Computed values

At the HSE level, La6Sc4Ga3Al2BO24 in I-42d, #122 shows a cell volume per atom of 13 Å³/atom.

At the r2SCAN+rVV10 level, Hg4Zn3BeSe8 in C2, #5 shows a cell volume per atom of 25 Å³/atom.

According to revTPSS, B2 PdCu in Pm-3m, #221 has a net magnetization of 0.0 μB per atom.

According to r²SCAN, YAl2 in P63/mmc, #194 has a volumetric mass density of 3.92 g/cm³, a formation energy ΔE_cp relative to the most competing phases of 8 meV/atom, a crystal binding energy relative to isolated atoms of 4.34 eV per atom and a Fermi-level density of states of 0.49 per eV per atom. Experiment gives YAl2 (Fd-3m) a density of 3.933 g/cm³ (X-ray density).

According to HSE, YVO4 in I41/amd has a ΔE_f of -3.2 eV per atom.

According to r²SCAN, Zn5O4S in Cmc21 has a cell volume per atom of 13 Å³/atom.

At the r2SCAN+rVV10 level, Ag3SbTe4 in C2/m, #12 shows a volumetric mass density of 7.58 g/cm³, a formation energy ΔE_cp relative to the most competing phases of 22 meV/atom, a crystal binding energy relative to isolated atoms of 2.86 eV per atom and a Fermi-level density of states of 0.40 per eV per atom.

According to r2SCAN+rVV10, rutile TiO2 in P42/mnm, #136 has a volumetric mass density of 4.28 g/cm³, a formation energy ΔE_cp relative to the most competing phases of 9 meV/atom and a crystal binding energy relative to isolated atoms of 6.91 eV per atom. Measurements on it find a density of 4.24 g/cm³ (rutile) and a cohesive energy of 6.5805 eV per atom (rutile, 0 K).

At the HSE level, ordered Rb3LiCu2Te1.5S1.5 in Amm2, #38 shows a theoretical energy band gap of 2.6 eV.

At the r²SCAN level, HfNi10ZnGa8 in I4/m shows a bulk modulus B of 173 GPa.

At the HSE06, as a correction to r2SCAN+rVV10 level, the (10-10) MgSnF6 surface in P-31c, #163 (against: Si) (remark: about 1.3 eV more on a face of like energy) shows a HSE06 ionisation potential (IP) of 11.65 eV and an electron affinity (EA) from the HSE06 hybrid functional of 3.94 eV.

At the HSE level, CuAu2TaS4 in P-42m, #111 shows a theoretical minimum direct band gap of 2.33 eV and a bandgap calculated with spin–orbit coupling (SOC) of 1.55 eV.